Calculated properties

* amorphous Ga2O3, reaction Ga-O + HCl → Ga-Cl + H-O of one molecule with one Ga-O bond, at one 1.84 Å bond picked as typical, with the attacked Ga bonded to 4 O, and the leaving O to 3 Ga at angles of 114° and 114° to the bond: r²SCAN+rVV10 (remark: this method missed its lab check on reaction energies; a learned potential made the glass; other bonds change too; the search is unsure in glasses with a metal; the molecule falls apart with no barrier; the attacked bond doesn't fully break) ΔrE relative to the infinitely separated molecule and glass, negative if exoergic 0.77 eV
* reaction CpH* → (Cp)* + H* on Al/Cu-terminated θ-CuAl2(101): RPBE//rev-vdW-DF2 (remark: not checked against measurements) ΔE of reaction with adsorbates at infinite separation -0.43 eV
* NH2NH adsorbed on (111)-oriented rhodium after prior adsorption of 1.3 C₅H₅ groups per nm², 1.57 nm² cell: r²SCAN+rVV10//rev-vdW-DF2 (remark: the same calculation in rev-vdW-DF2 missed its lab check on clean surfaces; the slab's lower magnetic state isn't used; the clean surface's cell may differ in width) adsorption energy penalty vs. the clean surface (positive = weaker binding) 0.24 eV
* Ru(0001), with a quarter layer of O in hcp hollows (2×2), surface Ru atom (bonded to 9 Ru, and to Cl of the adsorbate; 1.2 Å below the adsorbate-free surface's top heavy atom; one of 2 alike) beside intact adsorbed NbCl5, coverage 0.99 per nm²: RPBE ΔSCF on r²SCAN+rVV10 geometries (remark: its lab check passed, but had no case like this) EB(Ru 3d5/2) (EF = 0, calibrated to one experimental line) 279.68 eV, Ru 3d5/2 core-level shift with respect to the substrate line -0.32 eV
* lutetium substituted on the hafnium site at the 180° domain wall on (010) in ferroelectric Pca2_1 Hf0.5Zr0.5O2, with the tetragonal pattern reversed and the polar layers in register, which is locally Pbca, cations ordered in planes that alternate along c, charge -1, defect at (0, 0, 0) of the non-polar parent's cell, one defect per 53 Å² of wall: r²SCAN+rVV10 (remark: not checked against measurements; uncorrected for its images' field, which can attract the wall) energy of attraction between the defect and the domain wall (negative if they repel) 0.035 eV, abs(E_domain 1 − E_domain 2) of the defect 0.000 eV
* Ir(hfac)(CO)2* → Ir(CF3C(O)CC(CF3)O)(CO)2* + H* step on an iridium(211) surface precovered with 7.7 CO per nm², 1.82 nm² cell, hfac: hexafluoroacetylacetonate: harmonic transition-state theory on r²SCAN+rVV10//rev-vdW-DF2 (remark: the same calculation in rev-vdW-DF2 missed its lab check on clean surfaces' barriers; it may split as it lands; may be too fast, as any rise to the separated fragments isn't counted) log10 of the forward rate coefficient in s⁻¹ at 200 °C -0.3, log10 of the forward rate coefficient in s⁻¹ at 300 °C 2.1, log10 of the forward rate coefficient in s⁻¹ at 400 °C 3.8
* Ti(OiPr)4 adsorbed on W(110), with half a layer of O in threefold hollows (2×1), coverage 0.59 per nm², intact: rev-vdW-DF2 (remark: not checked against measurements) E_ads (negative for stable adsorption) -2.02 eV
* Al3Ru2 in No. 139, Nb substituting for Ru, rich limits set by the pure elements or spontaneous vacancies, ignoring other compounds: RPBE on r²SCAN geometries (remark: not checked against measurements) Nb impurity formation energy in the Ru-rich limit, referenced to bulk Nb 1.66 eV, Nb impurity formation energy in the Al-rich limit, referenced to bulk Nb -0.02 eV
* cubic GaP, Pt substituting for Ga, net spin 0 μB at charge -1 and 1 μB at charge -2: HSE (remark: the spin is unsure) offset ΔQ of the potential energy curve minima for charge states -1 and -2 4.48 amu^½ Å, maximum ionic displacement between the -1 and -2 charge states 0.21 Å
* diamond-cubic Ge in Fd-3m, As on Ge's site next to interstitial H, at the measured lattice, charge 0, C3v symmetry, local vibrational mode: the 2nd highest of 2, a bend or wag of H across its bond to Ge, 2-fold degenerate: HSE (remark: the cell may be too small) harmonic frequency calculated in the 64-atom host supercell with one k-point 792 cm⁻¹
* gaseous SnMe2(NMe2), name: (dimethylamido)dimethyltin: binary-encounter-Bethe (BEB) theory on G0W0 levels//ωB97X-D3(BJ) (remark: not checked against measurements) electron-impact ionisation rate coefficient for Maxwellian electrons at kT = 2 eV 1.1e-15 m³/s, electron-impact ionisation rate coefficient for Maxwellian electrons at kT = 3 eV 6.4e-15 m³/s, electron-impact ionisation rate coefficient for Maxwellian electrons at kT = 5 eV 3.4e-14 m³/s, electron-impact ionisation rate coefficient for Maxwellian electrons at kT = 10 eV 1.6e-13 m³/s
* diamond (C), Mg–O defect pair (Mg_C–O_C), charge 0, spin 1, about Cs symmetry, nucleus: C with 3 C at 1.48 to 1.51 Å and 1 Mg at 1.83 Å, 3.23 Å from the atom with the most spin, mean of 2 alike: PBEsol on HSE06 geometries (remark: the ground state is unsure) isotropic ¹³C hyperfine coupling constant 7.05 MHz, anisotropic ¹³C HFC A_aniso (A∥ = A_iso + 2A_aniso) 7.57 MHz, spin-up minus spin-down electron count in the atom's Voronoi cell 0.123 electrons